First-principles data

Compound, Space group, Case, Method, Remark, γ_surf [J/m^2]
GaB2P3, "Imm2, orthorhombic", "(100) surface plane, 8.4-Å-thick slab", r2SCAN+SOC, doubtful: it includes the strain energy of another functional's geometry, 1.2
LiNbO3-type ReLiO3, -, "(11-20) surface plane, 7.6-Å-thick slab", HSE06, doubtful: it includes the strain energy of another functional's geometry, 0.9
Y2RuNi, P4/mmm, "(110) surface, 7.1 Å film", PBEsol, -, 1.6
Ga2NiBa, "R-3m, rhombohedral", "(11-20) surface plane, 4.1-Å-thick slab", r2SCAN+SOC, -, 0.9
WIr, P4/mmm, "(110) surface, 7.8 Å film", r2SCAN, -, 3.7
Cu5Ag2, "I4/mmm, tetragonal", "(001) surface plane, 11.9-Å-thick slab", LDA, doubtful: it includes the strain energy of another functional's geometry, 1.2
Gd2AgZn, P4/mmm, "(110) surface, 10.1 Å film", SevenNet-l3i5 (machine-learned potential), -, 0.6
SnS, "P4/nmm, tetragonal", "(001) surface plane, 11.8-Å-thick slab", r2SCAN-L, -, 0.1
Ag2GeTe3, "Cmc21, orthorhombic", "(110) surface plane, 13.2-Å-thick slab", r2SCAN, -, 0.2
IrCuAl2, Cmme, "(110) surface, 4.3 Å film", r2SCAN, -, 1.8
MgCdO2, Pmmn, "(010) surface, 9.0 Å film", MACE-MPA-0 (machine-learned potential), -, 0.6
Ti2Pt3, Cmcm, "(001) surface, 9.2 Å film", r2SCAN+SOC, doubtful: it includes the strain energy of another functional's geometry, 1.7
Pd2Mo, "R-3m, rhombohedral", "(0001) surface plane, 20.2-Å-thick slab", PBEsol, -, 1.4
SnNbTa, "I4mm, tetragonal", "(100) surface plane, 5.3-Å-thick slab", r2SCAN, -, 2.3
AlB2-type MgB2, P6/mmm, "(10-11) surface, 10.6 Å film", SevenNet-l3i5 (machine-learned potential), -, 1.6
V7W2Mo2, C2/m, "(100) surface, 5.4 Å film", PET-OMAD-S (machine-learned potential), -, 3.2